First-principles data

With HSE06@PBE, we obtain for the Pb3SSe2 (11-20) surface in P-3m1, trigonal (8.7-Å-thick slab) a computed smallest direct gap of 1.856 eV.